Crystal; Functional; Remark; Static dielectric constant ε_⊥ of the film perpendicular to its plane
amorphous SiO2 on 3C-SiC(001), slab 3 of 3; r2SCAN+rVV10; not checked against measurements; 3.99